First-principles data

[RPBE] Hf2Si (space group I4/mcm, No. 140), Hf vacancy adjacent to an interstitial O atom (remark: not checked against measurements): formation energy relative to that of O's most stable site (extreme Hf-rich limit, where a native defect costs no energy) = 4.14 eV, formation energy relative to that of O's most stable site (extreme Si-rich limit, where a native defect costs no energy) = 2.04 eV, formation energy relative to that of O's most stable site (chemical potentials midway between their two extremes) = 3.05 eV